First-principles data

* Re in P6_3/mmc, suspended (0001)-oriented film, 0.22 nm in thickness,, 1-atomic-layer slab, [1-100] transport direction, 300 K: RPBE on rescaled r2SCAN geometries (remark: not checked against measurements; the relaxation wasn't fully converged) ballistic conductance per width (Fermi level shifted by -0.2 eV) 9.23 G₀/nm, ballistic conductance per width (Fermi level shifted by -0.1 eV) 9.20 G₀/nm, ballistic conductance per width (Fermi level shifted by +0.1 eV) 9.40 G₀/nm, ballistic conductance per width (Fermi level shifted by +0.2 eV) 9.46 G₀/nm